Computed values

| crystal | space group | system | method | result |
|---|---|---|---|---|
| Ba2Ta2O7 | No. 63 | carriers: electrons | HSE06 without spin-orbit coupling, over all directions | effective mass of electrons 1.29 mₑ |
| AgGaSeS | I212121 | (101) surface | DFT (r2SCAN) | specific surface energy 0.42 J/m^2 |